Calculated properties

- theta-Al2O3 (C2/m), (110) surface, 11.4 Å film: GGA-PBE valence band maximum below the vacuum level 6.42 eV
- ordered Mg0.2Zn0.8O(1 0 0) slab (#12), thickness t = 4.3 Å: DFT-LDA valence band maximum below the vacuum level 5.24 eV
- ferroelectric NbLiO3(11-20) slab (#161), thickness t = 7.7 Å: GGA-PBEsol valence band maximum below the vacuum level 7.21 eV
- ordered Sn0.5Si0.5O2(1 0 0) slab (#82), thickness t = 8.0 Å: HSE valence band maximum below the vacuum level 9.68 eV